* Co₃Ni₇(010) surface (#12), outermost layer Co₃Ni₇, subsurface Co₃Ni₇: DFT-r2SCAN work function 4.76 eV
* Ba3FeIr2O9 (P63/mmc), (10-11) surface, ending in BaO over BaO: DFT-r2SCAN work function 2.96 eV
* Mg₇Zr(001) surface (#139), outermost layer 2 Mg, subsurface MgZr: DFT-r2SCAN work function 3.05 eV
* Sc₃Ir₄Al(011) surface (#47), outermost layer a half layer of ScIr, subsurface IrAl: DFT-r2SCAN work function 3.47 eV
* C15b YMgNi₄(111) surface, outermost layer a half layer of Ni, subsurface Y: DFT-r2SCAN work function 3.10 eV
* Mn₂Ga₂Ge(201) surface (#12), outermost layer Ga, subsurface Mn: DFT-r2SCAN work function 4.34 eV
* MgB2C2 (Cmce), (112) surface, ending in half a plane of B4C2 over C: DFT-r2SCAN work function 4.52 eV
* Sc4Sb3Se (Cmmm), (110) surface, ending in half a plane of SbSe over 2 Sc: DFT-r2SCAN work function 4.71 eV
* DyPdGa₂(001) surface (#63), outermost layer Ga, subsurface DyPd: DFT-r2SCAN work function 4.03 eV
* Sr₄YIn₅(100) surface (#123), outermost layer In (out of 5 In), subsurface Sr₄Y: DFT-r2SCAN work function 3.31 eV
* La₂Au₄Zn₃Al(001) surface (#115), outermost layer a half layer of Au, subsurface Zn: DFT-r2SCAN work function 4.23 eV
* TbCu₄Ag(111) surface (#216), outermost layer Ag, subsurface Cu: DFT-r2SCAN work function 4.36 eV
* Mg₂In(112̄0) surface (#189), outermost layer 2 Mg, subsurface 3 In: DFT-r2SCAN work function 3.64 eV
* Y₃Ru₄Al₁₂(101̄1) surface (#194), outermost layer 4 Al, subsurface 2 Al: DFT-r2SCAN work function 4.03 eV
* TbZn3 (Pnma), (101) surface, ending in Zn over Tb: DFT-r2SCAN work function 3.67 eV
* SrCa₂LaAu₄(0001) surface (#166), outermost layer a half layer of Au, subsurface Ca: DFT-r2SCAN work function 2.92 eV